Simulation summary

monoclinic Cd$_6$S$_5$Se [C2/m, #12]
functional: PET-MAD-S 1.6 (machine-learned potential)
enthalpy of formation: -0.73 eV/atom

SrLuO4 [Cm]
functional: DFT-PBEsol
enthalpy of formation: -2.37 eV/atom

Ca2PdCuP2 [P-6m2]
functional: DFT-PBEsol
enthalpy of formation: -0.98 eV/atom

rhombohedral BaSrPtSi [R3m, #160]
functional: DFT-r2SCAN
enthalpy of formation: -0.77 eV/atom